{"compound": "amorphous In-Ga oxide (In:Ga = 1:1)", "system": "O atom (bonded to 1 In and 2 Ga at 1.86 to 2.11 Å), defect-free, quenched sample 4", "method": "r2SCAN meta-GGA", "remark": "such values missed their lab check; a learned potential made the glass", "quadrupole coupling C_Q of ¹⁷O [MHz]": 5.43, "field-gradient asymmetry η": 0.17}
{"compound": "GaN", "space_group": "P63mc", "system": "wurtzite structure, in compression along [2-1-10], other stresses relaxed", "method": "RPBE", "remark": "past the first instability in r2SCAN", "true compressive stress (at 27% compressive strain) [GPa]": 127.6, "true compressive stress (at 28% compressive strain) [GPa]": 107.2}
{"compound": "non-crystalline In–Ga–Zn oxide with [In]:[Ga]:[Zn] = 4:1:1", "system": "O atom (bonded to 3 In and 1 Ga; 2.57 Å from the defect) at interstitial H (charge +1; as a hydroxyl; nearest metals Zn at 2.3 Å, In at 2.6 Å, Ga at 2.7 Å, In at 2.7 Å and In at 2.9 Å)", "method": "r2SCAN meta-GGA", "remark": "such values missed their lab check; a learned potential made the glass; includes a lasting rearrangement of the glass", "quadrupole coupling C_Q of ¹⁷O [MHz]": -2.17, "field-gradient asymmetry η": 0.22}
{"compound": "non-crystalline In–Ga–Zn oxide with [In]:[Ga]:[Zn] = 1:1:2", "system": "Ga atom (neighbours O at 1.81, 1.83 and 1.84 Å; nearest metal Ga at 3.16 Å; 1.81 Å from the defect) with the most spin in its sphere at an O vacancy (charge +1; the missing O was bonded to 1 Ga and 3 Zn; nearest metals Ga at 1.8 Å, Zn at 2.1 Å, Zn at 2.2 Å, Zn at 2.2 Å and In at 2.9 Å)", "method": "HSE06 on r2SCAN geometries", "remark": "a learned potential made the glass; it may ionize in a larger cell; this form is never the stable one in HSE06", "net s spin on the atom (in its PAW sphere) [electrons]": 0.051, "net p spin on the atom (in its PAW sphere) [electrons]": 0.060, "net d spin on the atom (in its PAW sphere) [electrons]": 0.017}
{"compound": "gas-phase dissociative electron attachment e⁻ + SiH3(tBu) → SiH2(tBu)⁻ + H", "method": "r2SCAN-D4//ωB97X-D3(BJ)", "remark": "not checked against measurements", "thermochemical threshold energy at 0 K [eV]": 2.54}
{"compound": "amorphous indium zinc oxide with an atomic In:Zn ratio of 1:1", "system": "Zn atom (bonded to 4 O; 3.32 Å from the defect) at an O vacancy (charge 0; the missing O was bonded to 2 In and 3 Zn; nearest metals Zn at 1.7 Å, In at 2.0 Å, Zn at 2.2 Å, Zn at 2.6 Å and In at 2.6 Å)", "method": "HSE06 on r2SCAN geometries", "remark": "such values missed their lab check; a learned potential made the glass", "quadrupole coupling C_Q of ⁶⁷Zn [MHz]": 16.2}
{"compound": "InGaZnO4 in the amorphous phase", "system": "In atom (bonded to 5 O; to 6 O without the defect; 2.33 Å from the defect) at an O vacancy (charge +2; the missing O was bonded to 1 In, 2 Ga and 1 Zn; nearest metals In at 2.3 Å, Zn at 2.3 Å, Ga at 2.4 Å, Ga at 2.7 Å and Ga at 2.9 Å)", "method": "HSE06 on r2SCAN geometries", "remark": "such values missed their lab check, which had only other elements; a learned potential made the glass; includes a lasting rearrangement of the glass", "quadrupole coupling C_Q of ¹¹⁵In [MHz]": 249}
{"compound": "reaction Ru(cyclo[C(CHCH3)CHCHCHCH])(dmpd)* → Ru(dmpd)* + cyclo[C(CHCH3)CHCHCHCH]* on Ru(0001)", "system": "dmpd: 2,4-dimethylpentadienyl", "method": "harmonic transition-state theory on r2SCAN+rVV10//rev-vdW-DF2", "remark": "the same calculation in rev-vdW-DF2 missed its lab check on barriers; the barrier may be far too high, as the path may not begin at the reactant's lowest pose", "log10 of the forward rate constant in s⁻¹ (200 °C)": 3.0, "log10 of the forward rate constant in s⁻¹ (300 °C)": 4.7, "log10 of the forward rate constant in s⁻¹ (400 °C)": 6.0, "log10 of the backward rate constant in s⁻¹ (300 °C, per site at unit coverages)": 0.8}
{"compound": "monoclinic ZrHfO4", "space_group": "Pc", "system": "pair made of an Al atom occupying a Hf lattice site and a H interstitial defect, polar orthorhombic phase, Hf and Zr in alternate (001) planes, charge -2, atom: O with 1 Al at 2.00 Å, 2 Zr at 2.10 to 2.26 Å and 1 Hf at 2.39 Å, 2.0 Å from the defect", "method": "HSE06 ΔSCF on r2SCAN geometries", "remark": "such values missed their lab check", "core-level O 1s binding-energy shift (relative to the same site in the perfect crystal) [eV]": -0.62, "core-level O 1s binding-energy shift (relative to the mean over O's sites in the perfect crystal) [eV]": -0.37}
{"compound": "aqueous oxidation of the Si-Si bond of SiH(OH)-Si on an edge of a ten-atom cage cut from silicon and capped with H, as on a (100) face (a cluster model of silicon) by peracetic acid", "system": "3 further explicit waters, etchant at 1 mol/L, multistep oxidation", "method": "ωB97M-V/SMD//B3LYP-D4", "remark": "this method missed its lab check; the change with temperature is unreliable; a lower path may exist", "Gibbs energy barrier at 80 °C (largest rise from the reactants or any minimum reached first) [kJ/mol]": 89.0, "log10 of the Eyring rate per bond in s⁻¹ (80 °C, 1 mol/L of etchant)": -0.3}
{"compound": "amorphous In-Zn oxide (In:Zn = 1:5)", "system": "O atom (bonded to 1 In and 3 Zn; 3.03 Å from the defect) at an O vacancy holding one H (charge -1; as H on metal; the missing O was bonded to 3 In; nearest metals In at 2.1 Å, In at 2.1 Å, In at 2.3 Å, In at 3.5 Å and Zn at 3.5 Å)", "method": "LAK on r2SCAN geometries", "remark": "such values missed their lab check; a learned potential made the glass; it may ionize in a larger cell; metals trap two of the electrons, and in HSE06 such forms are almost never as stable as charge +1; the sign means little, as η is near 1", "quadrupole coupling C_Q of ¹⁷O [MHz]": -1.35}
{"compound": "gaseous SbClBr2", "system": "name: dibromochloroantimony", "method": "B2GP-PLYP-D3(BJ)//ωB97X-D3(BJ)", "remark": "not checked against measurements; an electronic state is unsure", "vertical electron affinity [eV]": 0.55}
{"compound": "NH2/H-terminated Si(100)-(2×1) (one of each per dimer, all NH2 on the same side of the dimer row)", "system": "surface N atom (bonded to H and Si, and to Si of the adsorbate; donating an H bond to N; level with the adsorbate-free surface's top heavy atom) beside the adsorbed product of the step N-H* + SiMe3(NMe2) → N-SiMe3* + HNMe2, coverage 0.85 per nm²", "method": "r2SCAN+rVV10", "remark": "the product may have lower forms", "bond length N-H [Å]": 1.02, "bond length N-Si [Å]": 1.73, "bond length N-Si (to the adsorbate) [Å]": 1.73, "hydrogen-bond length from H to its acceptor (donated to N) [Å]": 2.26}
{"compound": "dissociation of aqueous [Zr(H3SiO4)(OH)3(H2O)2] into H⁺ and [Zr(H3SiO4)(OH)4(H2O)]⁻", "system": "ligand, in any protonation state: silicate", "method": "ωB97M-V/SMD//B3LYP-D4 with no outer waters and a literature proton hydration energy", "remark": "this method missed its lab check; the method's mean absolute error on like measurements is 4.1 log units", "pKa at 25 °C": 7.5, "standard Gibbs energy of reaction at 25 °C [kJ/mol]": 43.1}
{"compound": "gaseous AlF2I", "method": "rev-vdW-DF2//r2SCAN+rVV10", "remark": "only r2SCAN+rVV10 has a lab check's verdict", "dimerisation energy (per dimer, negative if bound) [eV]": -1.79}
{"compound": "Σ61 (11 1 0)[001] symmetric tilt grain boundary in bcc Ta", "method": "PBEsol + Landauer transport", "remark": "the same calculation in r2SCAN missed its lab check", "specific resistance [fΩ m²]": 0.303, "mean electron reflection probability [%]": 35.5, "Landauer conductance per area [×10¹⁵ S/m²]": 1.171}
{"compound": "dissociative electron ionisation of an isolated MoFCl2 molecule giving neutral MoFCl, Cl⁺ and 2 outgoing electrons", "method": "CCSD(T)//ωB97X-D3(BJ)", "remark": "not checked against measurements", "thermochemical threshold energy at 0 K [eV]": 16.93}
{"compound": "CoAl(110) slab with one W atom substituted at the Al site 4.1 Å below its Al/Co-terminated surface", "method": "rev-vdW-DF2", "height of W above the clean surface's top atoms [Å]": -4.08, "displacement of W from the lattice site [Å]": 0.04, "distance from W to the nearest Co [Å]": 2.43, "distance from W to the nearest Al [Å]": 2.86, "Bader charge of W [e]": 0.30, "largest displacement of a host atom [Å]": 0.08}
{"compound": "gaseous Zn(OtBu)", "system": "name: (tert-butoxo)zinc", "method": "ωB97X-D3(BJ)", "zero-point energy [eV]": 3.412}
{"compound": "polar o-phase (Pca21) HfO2 (100) film with 6 layers of metal ions and vacuum on both sides", "system": "polar axis c, with 1 × (O replaced by 2 F) on each face per 25 Å² cell", "method": "PBEsol on r2SCAN+rVV10 geometries", "remark": "not checked against measurements", "surface energy (mean of both faces, relative to the crystal and free HF and H2O at 0 K) [J/m2]": 0.07, "energy relative to the bulk monoclinic (P21/c) phase and free HF and H2O at 0 K [meV per cation]": 78.3, "energy of the crystal that it was cut from relative to the bulk monoclinic (P21/c) phase [meV per cation]": 60.0, "energy change from the bare film (per O replaced by 2 F, taking up HF and giving off H2O, negative if favorable) [eV]": -2.465, "magnitude of the difference between its faces' vacuum levels [eV]": 0.00}
{"compound": "a-SiO2 with an OH site density of 4.1 sites/nm²", "system": "reaction O-H* + HfCl4 → O-HfCl3* + HCl at a full inhibitor layer of 1,2,4-triazole (bound by triazole + OH* → C2H2N3* + H2O; 3.4 per nm²), less one molecule per cell,, 1.45 nm² cell, gas at 10 Pa", "method": "transition-state theory on optB88-vdW//r2SCAN+rVV10", "remark": "not checked against measurements; one patch of a glass that a learned potential made; the slab has a lower form; with estimated vibrations", "Arrhenius activation energy of the reaction from the adsorbed state (250 °C) [eV]": 0.78, "log10 of the rate constant of the reaction from the adsorbed state in s⁻¹ (250 °C)": 5.6, "log10 of the reverse rate constant in s⁻¹ (250 °C)": 5.4, "Arrhenius activation energy of desorption of the gaseous product (250 °C) [eV]": 0.44, "log10 of the rate constant of desorption of the gaseous product in s⁻¹ (250 °C)": 11.4, "log10 of the reaction probability per collision (250 °C)": 0.0}
{"compound": "the reaction cyclo[CH(SiH)CHCHCHCH]* → (Cp)* + SiH* on Si-terminated NiSi2(111)", "method": "harmonic transition-state theory on r2SCAN+rVV10//rev-vdW-DF2", "remark": "the same calculation in rev-vdW-DF2 missed its lab check on barriers", "log10 of the forward rate constant in s⁻¹ (200 °C)": 8.3, "log10 of the forward rate constant in s⁻¹ (300 °C)": 9.3, "log10 of the forward rate constant in s⁻¹ (400 °C)": 10.1, "log10 of the backward rate constant in s⁻¹ (300 °C, per site at unit coverages)": 10.3}
{"compound": "S substituting for Mo at the coincidence interface of tetragonal MoSi2(110) with Si-terminated 3C-SiC(111)", "system": "one solute atom per 0.71 nm², matched at 4:9 surface cells, rotated by 0.1°, SiC strained by -2% and -2.3%", "method": "DFT (PBEsol)", "remark": "not checked against measurements; an idealized interface, with no sites tried inside the SiC; the solute relaxes over 1 Å off that site", "segregation energy from a substitutional site in bulk MoSi2 (negative if bound) (most stable site) [eV]": -3.55}
{"compound": "SiHBr(a) → SiH(a) + Br(a) on the Si-terminated (10-12) face of TaSi2", "method": "RPBE//rev-vdW-DF2", "remark": "the surface itself rearranges", "activation barrier from the adsorbed reactant [eV]": 0.65}